Computed values

- one Fe atom on free-standing monolayer 1H-WS2 with a vacancy of one W and all its six S neighbours: RPBE on r2SCAN+rVV10 geometries (remark: the same calculation in r2SCAN+rVV10 missed its lab check; the empty opening is metastable) Eb at the lowest-energy site, relative to the free atom (positive = bound) 5.74 eV, lowest-energy-site energy with respect to an adatom on the pristine monolayer -4.52 eV
- gaseous InMe2(iPr), name: isopropyldimethylindium: ωB97X-D3(BJ) zero-point vibrational energy (ZPVE) 4.451 eV
- Al₀.₂₅Ga₀.₇₅N with SiO₂ films on its polar faces, O atom (bonded to 2 Si at 1.71 to 1.73 Å and 1 Ga at 2.22 Å; 1.4 Å into the amorphous SiO2 from the interface at the metal face (0001) of Al0.25Ga0.75N) in a stack: PBEsol ΔSCF on HSE06 geometries (remark: atoms' shifts narrowly missed their lab check; one small model of the interface) O 1s binding energy shift relative to the average inside the amorphous SiO₂ 0.30 eV, initial-state component of the oxygen 1s chemical shift from the mean peak position inside the amorphous SiO₂ 1.19 eV, O 1s final-state shift vs. the mean BE inside the a-SiO₂ layer -0.89 eV
- Y-doped monoclinic Hf₀.₅Zr₀.₅O₂ (P21/c) with Y on 6.25% of cation sites and charge-compensating vacancies on 1.56% of O sites, in-plane lattice fixed to the polar phase's (001) plane at +2% biaxial strain, most stable orientation of this phase, one Hf₁₅Zr₁₅Y₂O₆₃ special quasirandom structure: r2SCAN+rVV10 (remark: not checked against measurements) shortest pseudocubic lattice parameter 5.156 angstrom, median of the three pseudocubic lattice parameters 5.163 angstrom, longest cell edge in the pseudocubic setting 5.368 angstrom
- atomic F adsorbed on Si(100)-(2×1), with one H on each dimer atom, adsorbate density 0.85 nm^-2: r2SCAN+rVV10 (remark: a bond of the surface opens) closest bonding distance of adsorbate F to surface Si 1.62 angstrom
- unsupported (111) nanosheet comprising 5 cationic layers of orthorhombic Pca21-Hf₀.₅Zr₀.₅O₂, polar axis c, Hf and Zr in alternate planes, at +3% biaxial strain, with 1 × (OH⁻ added on the positive face and H⁺ added on the negative face) per 48 Å² cell: r2SCAN+rVV10 (remark: not checked against measurements; includes the effect of the field from its faces' net charge) excess energy per surface area (mean of both faces, relative to the equally strained crystal and free H2O at 0 K) 1.366 J/m², energy relative to the bulk monoclinic (P21/c) phase without strain and free H2O at 0 K 510.9 meV per cation, ΔE per surface charge pair added by H₂O uptake, vs. the bare slab (negative if favorable) -1.821 eV
- reaction of adsorbed Al(N(CH₃)₂)3 with adsorbed ScBr₃ to give adsorbed Al(N(CH₃)₂)3Br and ScBr₂ on the Al/Sc-terminated (111) surface of Al₃Sc: harmonic transition-state theory on r2SCAN+rVV10//rev-vdW-DF2 (remark: the same calculation in rev-vdW-DF2 missed its lab check on barriers) log10(kf/s⁻¹) at 200 °C, per site at unit coverages -1.9, log10(kf/s⁻¹) at 300 °C, per site at unit coverages 0.5, log10(kf/s⁻¹) at 400 °C, per site at unit coverages 2.3, 300 °C reverse rate constant per site at unit coverages, log10(k/s⁻¹) 10.6
- added lithium atom in amorphous SiOₓ at x = 1.75, Fermi level at the middle of the band gap: r2SCAN (remark: not checked against measurements; the glass is a bond-switching model) stable charge state q 1 e
- F on O's site in amorphous In-Ga-Zn oxide (In:Ga:Zn = 2:3:1), at an O site originally bonded to Ga at 1.94 Å, Ga at 2.06 Å, In at 2.23 Å, In at 2.37 Å: HISS (remark: a learned potential made the glass; not checked against measurements; one site in one model) energy of reaction of ½F₂ with the oxygen vacancy of charge 0 to give a filled site of charge +1 (Fermi level at the bottom of the conduction band, negative if energetically favourable) -4.92 eV, energy of reaction of ½F₂ with the oxygen vacancy of charge +2 to give a filled site of charge +1 (Fermi level at the bottom of the conduction band, negative if energetically favourable) -5.49 eV
- amorphous Si3N4 with 4.3 NH2 and 4.3 NH per nm², C atom (in C3H9Si; bonded to 3 H and Si; one of 3 alike) of reacted SiHMe3 (split into C3H9Si (on N) and H (on Si)), coverage 0.86 per nm²: PBEsol ΔSCF on r2SCAN+rVV10 geometries (remark: its lab check passed, but had no case like this; one small patch, and a learned potential made the glass; the surface is metastable, as it has a lower form; other products may be lower) C 1s XPS binding energy referred to the vacuum level of the surface before adsorption and calibrated to a single measured peak 288.65 eV
- gaseous Mo(allyl)(CO)⁻, triplet, anion of: (allyl)(carbonyl)molybdenum: ωB97M-V//ωB97X-D3(BJ) (remark: the singlet is spin-contaminated, so the true gap is probably about twice this; a ground state's spin is unsure) ΔE_elec(singlet − triplet) 0.05 eV
- gaseous SnMeI3⁺, doublet, cation of: triiodo(methyl)tin: ωB97X-D3(BJ) min. Hirshfeld spin on one I atom 0.00, maximum Hirshfeld net spin (α − β) at any one iodine centre 0.50